First-principles data

Q: What does DFT-HSE06 give for V_Ga near the interface of pseudomorphic Al$_{0.5}$Ga$_{0.5}$N on GaN(0001) (GaN side of interface 2, the N-face (000$\bar{1}$) of GaN facing Al$_{0.5}$Ga$_{0.5}$N, 1.6 Å in, 4 N neighbours) (remark: one site in one model)?
A: The net spin moment, q = -3 is 0.00 Bohr magnetons and the R$_{min}$(N-N) across the vacancy (charge -3) is 3.51 Å.

Task: estimate the DFT-HSE06 result for Gd,Si-codoped polar orthorhombic (Pca2_1) Hf$_{0.5}$Zr$_{0.5}$O$_2$ with Gd on 12.5% and Si on 6.25% of the cation sites and compensating vacancies on 3.12% of the O sites (stress-free, Hf$_{13}$Zr$_{13}$Gd$_4$Si$_2$O$_{62}$ SQS supercell, one configuration) (remark: not checked against measurements; the polar phase is strongly distorted; a more distorted form of the stress-free polar phase is lower; 4f levels left out).
Answer: theoretical E$_{gap}$ (counting any defect levels) 5.5 eV

Q: What does binary-encounter-Bethe (BEB) theory on G0W0 levels//ωB97X-D3(BJ) give for gaseous WCl2Br (name: bromodichlorotungsten) (remark: not checked against measurements)?
A: The electron collisional ionisation rate coefficient in a Maxwellian plasma with kT_e = 2 eV is 5.8e-16 m³/s, the electron collisional ionisation rate coefficient in a Maxwellian plasma with kT_e = 3 eV is 4.4e-15 m³/s, the electron collisional ionisation rate coefficient in a Maxwellian plasma with kT_e = 5 eV is 2.7e-14 m³/s and the electron collisional ionisation rate coefficient in a Maxwellian plasma with kT_e = 10 eV is 1.3e-13 m³/s.

Task: estimate the HSE06 on r²SCAN geometries result for an O atom (bonded to 1 Ga and 2 Zn; 3.48 Å from the defect) at an O vacancy holding one H (charge +1; as H on metal; the missing O was bonded to 1 In, 1 Ga and 1 Zn; nearest metals Ga at 1.8 Å, In at 2.1 Å, Zn at 2.3 Å, Ga at 3.1 Å and In at 3.7 Å) in a-InGaZnO (In:Ga:Zn = 3:2:1) (remark: such values missed their lab check; a learned potential made the glass).
Answer: electric quadrupole coupling constant C_Q of the O-17 nucleus 5.14 MHz